First-principles data

Task: estimate the HSE result for InAu2AsS4 (P1) (2 GPa).
Answer: calculated direct gap E_g,dir 1.568 eV

Q: What does mTASK give for HfSSe (P3m1) (-2.4% (0001) biaxial strain)?
A: The calculated direct gap E_g,dir is 1.748 eV.

Q: What does revPBE0+SOC give for TlNaCdSnS4 (I-4)?
A: The calculated direct gap E_g,dir is 3.978 eV.

Q: What does r2SCAN+D3(BJ)-ATM give for Cs2TeI6 (Fm-3m)?
A: The calculated direct gap E_g,dir is 1.845 eV.

Task: estimate the DD-PBE0 result for HfZrO4 (I-4m2).
Answer: calculated direct gap E_g,dir 6.702 eV

Task: estimate the WC result for Hf2N2Se (P63/mmc).
Answer: calculated direct gap E_g,dir 1.764 eV

Q: What does LDA give for LuBrI2 (P21/m) (-1.5% (010) biaxial strain)?
A: The calculated direct gap E_g,dir is 2.396 eV.

Task: estimate the GW (G0W0@r2SCAN) result for ZnS (P3m1) ([0001]–[1-100] shear strain: +1.8%).
Answer: calculated direct gap E_g,dir 3.633 eV
As measured, unstrained ZnS (zincblende, F-43m) has a band gap of 3.7 eV (300 K).